DFT (PBEsol) gives HfPtSi (001) [Pnma] (7.5 Å thick film) a work function Φ of 4.1 eV.